First-principles data

crystal	system	theory	result
vacancy-compensated Mg-doped Pca2₁ HfO₂, Mg on 6.25% of cation sites and vacancies on 3.12% of O sites	(111) layer biaxially strained by 0%, one Hf₃₀Mg₂O₆₂ quasirandom cell, no configurational averaging	r2SCAN+rVV10	mean Bader charge of Hf 2.73 e
non-polar orthorhombic (Pbcn) HfO2 with S on 1.56% of the anion sites	no applied stress or strain, modeled with a Hf₃₂O₆₃S cell	r2SCAN+rVV10	mean Bader charge of Hf 2.73 e; mean Bader charge of O -1.37 e; mean Bader charge of S -1.20 e